Compound, Space group, Case, Method, Remark, Result, lab value
PtRuMn6O2, P4/mmm, -, DFT (PBE), -, net magnetization 1.94 μB per atom, -
YHf2TaO8, I-4, -, MACE-MPA-0 (machine-learned potential), -, lowest zone-center optical phonon frequency (negative if imaginary) 82.52 cm^-1, -
MnBi2Te4, -, "sheet, +2% biaxial strain in its plane", DFT (PBE), -, net magnetization 0.71 μB per atom, -
FeIrMn6N2, Fm-3m, ε_biax = -1.2% in the (001) plane, PET-OMat-S (machine-learned potential), -, "energy relative to the unstrained structure 2.885 meV per atom; average in-plane normal stress (+ tensile, − compressive) -3.958 GPa", -
AlGaInP3, P3m1, shear strain of +4.5% between the [0001] and [11-20] directions, DFT (PBE), doubtful, average high-frequency dielectric constant 10.14; directionally averaged long-wavelength refractive index 3.184, -
ZrHf3N2, Amm2, under 20 GPa, DFT (PBEsol), -, volume per atom 14.1 Å³/atom, -
GeO2, C2/m, same cell size and shape as TiO2, SevenNet-l3i5 (machine-learned potential), -, bulk modulus 45 GPa, unstrained GeO2 (amorphous): bulk modulus 24 GPa (adiabatic)
Bi2Pt, I4/mmm, ε_biax = +2% in the (001) plane, PBE+D3(BJ), -, ε_zz (z normal to the (001) plane) -2.398 %, -
Zn2HfGeO6, R3, -, revPBE, doubtful: it includes the strain energy of another functional's geometry, formation energy from the elements -1.89 eV per atom, -
LuYO3, P3m1, "P3m1 ordering, 17% unlike pairs", DFT (PBE), -, total energy with respect to the P3m1 configuration with 33% unlike-atom pairs 0.234 meV per atom, -
InGaO3, P63/mmc, -0.8% biaxial strain in the (0001) plane, DFT-LDA, -, electron effective mass 0.21 m_e, -
4H-SiC, P6_3mc, relaxed from P63mc, DFT-LDA, doubtful: it includes the strain energy of another functional's geometry, ΔE relative to P3m1 -0.14 meV per atom, -
AlB3N3As, Imm2, -, rev-vdW-DF2, -, electron effective mass 0.57 m_e, -
Nb4Te3, R-3m, -, r2SCAN meta-GGA, -, "near-Fermi-level density of states (DOS, window half-width ≈ 0.2 eV) 0.922 states/eV per atom", -
PdS2, P-3m1, at 3 GPa, optB88-vdW, -, "near-Fermi-level density of states (DOS, window half-width ≈ 0.2 eV) 0.330 states/eV per atom", -
TaBiO4, I4_1/amd, -, PBE0@PBE, -, calculated band gap E_g 4.65 eV, TaBiO4 (phase not stated): band gap 2.6 eV